Computed values

According to HSE12s, the (010) surface of Ti5In [Cmmm] (12.5 Å film) has a density of states within about 0.2 eV of the Fermi energy of 1.143 states/eV per atom. According to HISS, Cs2Sb [Pnma] has a calculated smallest direct gap of 0.942 eV. According to vdW-DF-cx, a (11-20)-oriented TaNbN2 surface [P-6m2] (5.9 Å film) has a work function Φ of 3.96 eV. According to MACE-MPA-0 (machine-learned potential), the (100) surface of Ni5Al3 [Pbam] (12.4 Å film) has a γ_surf of 2.26 J m⁻². According to DFT (r2SCAN), Ta substituting for V in scheelite-type LuVO4 [I41/a] (1 in 4) has a lattice constant a of 5.022 angstrom, a c-axis length of 10.94 angstrom, an average bond length at the dopant site (4 nearest neighbors) of 1.864 angstrom and a relative change in volume per atom of 1.661 %. At the vdW-DF-C09 level, a neutral Ag-on-Ni antisite defect in ZrNi4Ag [F-43m] (24-atom cell, from the pure elements) (remark: doubtful: it includes the strain energy of another functional's geometry) shows a formation energy of 1.20 eV. At the hybrid DFT (HSE06) level, Ni2In2Bi [P3m1] (remark: doubtful: it includes the strain energy of another functional's geometry) shows an enthalpy of formation of -0.08 eV atom⁻¹. At the hybrid DFT (HSE06) level, Y5Ag [P4/mmm] shows a V/N of 30.9 Å3/atom.